DFT results

r2SCAN run on TlCoPaS3 in Cmcm, at 300 K finished: median group velocity of heat-carrying phonons along the direction of highest thermal conductivity = 1.3 km/s, τ_median of heat carriers along the axis of largest κ = 3.4 ps
r2SCAN+rVV10 run on BiScSe3 in R3m, at 600 K finished: median group velocity of heat-carrying phonons along the direction of highest thermal conductivity = 1.4 km/s, τ_median of heat carriers along the axis of largest κ = 7.4 ps
r2SCAN run on RbYbO2 in R-3m, at 600 K finished: median group velocity of heat-carrying phonons along the direction of highest thermal conductivity = 1.9 km/s, τ_median of heat carriers along the axis of largest κ = 3.8 ps
r2SCAN run on Ca3ScRhO6 in R-3c, at 300 K finished: median group velocity of heat-carrying phonons along the direction of highest thermal conductivity = 3.1 km/s, τ_median of heat carriers along the axis of largest κ = 3.2 ps
r2SCAN+U+rVV10 run on chromium(III) oxychloride (CrOCl) in Pmmn, at 300 K finished: v_median of heat carriers along the axis of smallest κ = 1.6 km/s, κ-weighted median phonon lifetime for transport along the least conductive direction = 60 ps
r2SCAN+rVV10 run on PdSiS3 in C2/m, at 600 K finished: v_median of heat carriers along the axis of smallest κ = 1.0 km/s, κ-weighted median phonon lifetime for transport along the least conductive direction = 12 ps
r2SCAN run on HfNF in P2_1/c, at 600 K finished: v_median of heat carriers along the axis of smallest κ = 2.5 km/s, κ-weighted median phonon lifetime for transport along the least conductive direction = 3.0 ps
r2SCAN+rVV10 run on germanium monosulfide (GeS) in P3m1, at 300 K finished: v_median of heat carriers along the axis of smallest κ = 1.2 km/s, κ-weighted median phonon lifetime for transport along the least conductive direction = 11 ps
r2SCAN run on PbGe(PO4)2 in C2/c, at 300 K finished: median group velocity of heat-carrying phonons along the direction of highest thermal conductivity = 1.8 km/s, τ_median of heat carriers along the axis of largest κ = 0.88 ps
r2SCAN+rVV10 run on TaSe3 in P21/m, at 300 K finished: v_median of heat carriers along the axis of smallest κ = 1.1 km/s, κ-weighted median phonon lifetime for transport along the least conductive direction = 83 ps
r2SCAN+rVV10 run on 1T-SnSeS, at 600 K finished: median group velocity of heat-carrying phonons along the direction of highest thermal conductivity = 2.4 km/s, τ_median of heat carriers along the axis of largest κ = 6.5 ps
r2SCAN run on Pd(SeO3)2 in P2_1/c, at 600 K finished: median group velocity of heat-carrying phonons along the direction of highest thermal conductivity = 2.2 km/s, τ_median of heat carriers along the axis of largest κ = 9.9 ps